Calculated properties

transition-state theory on r²SCAN+rVV10 gives one Ar atom in amorphous SiO2 of ordinary density, built by bond switching (remark: this method missed its lab check on average over such films; the glass is a bond-switching model; uncertain by an order of magnitude or more; this model of silica is too open, and so too permeable) a log10 of the permeability in mol/(m s Pa) (dilute gas, 25 °C, median over 5 cells) of -30.3, a log10 of the permeability in mol/(m s Pa) (dilute gas, 200 °C, median over 5 cells) of -24.4, a log10 of the permeability in mol/(m s Pa) (dilute gas, 400 °C, median over 5 cells) of -21.3 and a log10 of the permeability in mol/(m s Pa) (dilute gas, 900 °C, median over 5 cells) of -18.3. transition-state theory on rev-vdW-DF2 on r²SCAN+rVV10 geometries predicts that one CO molecule in porous OSG low-k dielectric (SiCOH) with Si:CH3 = 3:2 (represented by Si27C18O45H54) (remark: not checked against measurements; the glass is a bond-switching model; uncertain by an order of magnitude or more; a real film may be far more permeable; in some cells what the saddle joins is unconfirmed, or a lower path may be missing, or the top is approximate, as no saddle converged, or the gas only turns or shifts at the saddle) has a log10 of the permeability in mol/(m s Pa) (dilute gas, 25 °C, median over 5 cells) of -11.6, a log10 of the permeability in mol/(m s Pa) (dilute gas, 200 °C, median over 5 cells) of -12.0 and a log10 of the permeability in mol/(m s Pa) (dilute gas, 400 °C, median over 5 cells) of -12.1.